Simulation summary

Crystal & Symmetry & Case & Method & Remark & Result \\
\hline
NiFe & C2 & (100) surface, 6.0 Å film & r2SCAN & - & magnetic moment 1.82 μB/atom \\
B4N3P & P3m1 & (11-20) surface, 5.4 Å film & PBEsol & - & mean distance to the nearest neighbour 1.478 Å; distance between the film's outermost nuclei 5.703 Å; shortest distance between two atoms 1.401 Å \\
TiWO4 & P-421m & - & LDA & - & formation energy -2.89 eV/atom \\
NbTaO5 & Pmn21 & N(O) defect (next to 2 Ta), with 10% nitrogen & r2SCAN & - & net spin moment of the cell 1 μB; largest spin moment on one atom 0.663 μB \\
Ti3TaSi4 & Pmmm & Sb(Si) defect (site 1 of 2), substituted fraction x = 1/16 & PBEsol & - & substitution energy 1.15 eV \\
SnTiSe4 & P2/m & - & r2SCAN & doubtful: it includes the strain energy of another functional's geometry & formation energy -0.78 eV/atom \\
MoZrS4 & P-6m2 & with -1.6% equibiaxial strain applied parallel to (0001) & GFN1-xTB (tight binding) & - & density of states within about 0.4 eV of the Fermi level 0.199 states/eV per atom \\
Ag9GaSn2 & P-3m1 & - & PBEsol & - & formation energy -0.02 eV/atom \\
AgSc & - & thin film exposing the (110) face, approximately 10 Å thick, with Zn on the outermost Sc sites & PBEsol & - & density of states within about 0.2 eV of the Fermi level 0.525 states/eV per atom \\
LaSiGeTaO8 & I-4m2 & - & PBEsol & doubtful & hole mass (harmonic mean over directions) 0.986 m_e \\
WNbN2I2 & Cm & - & PBE+D3(BJ) & - & density of states within about 0.2 eV of the Fermi level 0.322 states/eV per atom \\
InGa3S4 & Pm & - & PBEsol & - & density 4.527 g/cm³; mean distance to the nearest neighbour 2.355 Å; lattice constant a 4.541 Å; lattice constant b 3.703 Å; lattice constant c 9.868 Å; β of the conventional cell 91.05 ° \\